Computed values

tetragonal AgB₂O₄ in I4̄2d by r2SCAN and HSE06 → largest longitudinal e 0.16 C/m², largest longitudinal d 1.0 pC/N, largest shear d 2.3 pC/N, size of hydrostatic d 0.0 pC/N, largest longitudinal g 15.7 mV m/N, largest thickness coupling k2 0.1 %
monoclinic Ag₂SiTe₃ in Cc by r2SCAN+rVV10 and r2SCAN → largest longitudinal e 0.24 C/m², largest clamped film e31f 0.35 C/m², largest harvesting figure 1.2 GPa
CuAlGeS4 in I-4 by r²SCAN → largest longitudinal e 0.14 C/m², largest longitudinal d 1.5 pC/N, largest shear d 3.1 pC/N, size of hydrostatic d 0.0 pC/N, largest longitudinal g 19.0 mV m/N, largest thickness coupling k2 0.2 %
orthorhombic HgBeS₂ in Pmn2₁ by r²SCAN → largest longitudinal e 0.34 C/m², largest longitudinal d 4.6 pC/N, largest shear d 11.4 pC/N, size of hydrostatic d 2.2 pC/N, largest longitudinal g 39.9 mV m/N, largest thickness coupling k2 0.7 %